Calculated properties

At the r2SCAN level, the AlAg$_{5}$(010) surface (space group Cmmm, #65) (12.1 Å thick) shows a work function Φ of 4.13 eV.

According to HSEsol, Rb4KI5 (110) (space group I4/mmm, no. 139) (14.5 Å film) has a calculated lowest direct bandgap of 4.733 eV.

At the HSE06 level, the Ga$_{5}$YLa$_{4}$(110) surface (space group P4/mmm, #123) (7.8 Å thick) shows a work function Φ of 3.39 eV.

According to PBEsol, W substituting for Ta in Ta2Fe3Ni (space group R-3m) (1 in 8) has a substitution energy of 0.63 eV.

According to LDA, a 2D form of bismuth(III) telluride (Bi$_{2}$Te$_{3}$) (space group R3m, #160) (2L) has a cleavage energy of 0.28 J/m².

At the r2SCAN level, the P$_{Sb}^{0}$ defect in In$_{5}$P$_{3}$Sb$_{2}$ (space group C2, #5) (40-site supercell, all Δμ = 0 relative to the elemental phases) shows a formation energy of -0.19 eV.

At the SevenNet-l3i5 (machine-learned potential) level, the (010) surface of La6GeTe3S2 (space group C2/m) (19.3 Å film) shows a surface energy of 0.56 J/m².

At the PBEsol level, AgLaMg$_{2}$ (space group F-43m, #216) shows an average DOS within approximately ±0.4 eV of the Fermi level of 0.576 states/eV per atom.

According to PET-OMat-S (machine-learned potential), Ga$_{3}$Co$_{2}$V (space group P4/mmm, #123) has a bulk modulus of 157 GPa.

According to HISS, the (001) surface of YInO3 (space group Pnma) (5.5 Å film) has an E$_{vac}$ − E$_{VBM}$ of 7.31 eV.

According to r2SCAN, the Fe$_{Ga}$ defect in GaMo$_{4}$Se$_{8}$ (space group F-43m, #216) (substituted fraction x = 1/4) has a lattice parameter along the a axis of 10.24 Å, an avg. dopant–NN distance (4 neighbors) of 2.417 Å and a relative variation of the volume per atom of -0.011 %.

At the PBEsol level, the Ti$_{i}^{0}$ defect in manganese(II) hexafluorotitanate (MnTiF$_{6}$) (space group R-3, #148) (32 atoms per supercell) shows a M$_{tot}$ per cell of 22 Bohr magnetons and a largest atomic spin magnetic moment of 4.312 Bohr magnetons.